Computed values

When an isolated sheet of Bi2Te2Se [R3m] (2-layer) is calculated with LDA (remark: doubtful), the E_vac − E_CBM is 5.28 eV.